First-principles data

| crystal | system | functional | remark | on-site force constant of Cd (softest direction) [eV/Å²] | on-site force constant of Cd (intermediate direction) [eV/Å²] | on-site force constant of Cd (stiffest direction) [eV/Å²] |
|---|---|---|---|---|---|---|
| 4H-CSi | Cd_{C}, 4H polytype, hexagonal (h) C site, neutral, 2 unpaired electrons | GGA-PBEsol | its small supercell probably lowers the symmetry; from a small supercell, whose images affect the defect strongly | 15.0 | 15.4 | 20.1 |